Formula	Symmetry	Case	Functional	Computed energy band gap [eV]	experiment
ordered Ba0.5Sr0.5	-	thin (10-10)-oriented layer, around 11 Å in thickness	PBEsol	0.00	-
vanadium telluride V2Te3	C2/m	-	r2SCAN+D3(BJ)	0.00	-
ordered InAs0.4Sb0.6	Cm	-	HSE12	0.32	InAs0.4Sb0.6 (alloy, F-43m): optical gap = 0.1 eV (298 K, approximate composition of gap minimum; may be raised by Moss-Burstein shift, optical absorption)
cadmium tin selenide CdSn3Se4	R-3m	-	HISS	0.26	-
molybdenum cobalt nickel silicide Mo3Co2NiSi3	P3m1	(11-20) facet, 5.7 Å thick layer	PBEsol	0.00	-
strontium palladium nickel arsenide Sr2PdNiAs4	Amm2	(110) facet, 7.8 Å thick layer	PBEsol	0.00	-
ordered Hf0.8Zr0.2Se2	C2/m	2D sheet, 1-layer	HSE06+D3	1.27	-
La-Y-Bi compound LaYBi	I4/mmm	(100) facet, 8.9 Å thick layer	HSE06	0.00	-
BeCd4SSe4(11-20) slab	R3m	8.2 Å thick layer	HSE06	2.48	-
In-Pd-Bi compound InPd4Bi3	Imm2	-	HSE06	0.00	-
ThBrCl	P21/m	2D sheet, 2-layer-thick film	r2SCAN+D3(BJ)	0.00	-
tin cadmium selenide SnCdSe2	P4/mmm	-	WC	0.00	-
cobalt gallium germanide CoGaGe	F-43m	(110) facet, 11.8 Å thick layer	HSE06	0.00	-
ordered Si0.5Ge0.5O2	C2	-	TPSSh	5.65	-
AuInBi	P3m1	(11-20) surface, 4.7 Å film	HSE06	0.00	-
CsHSe	R3m	(11-20) surface, 8.4 Å film	LDA	2.76	-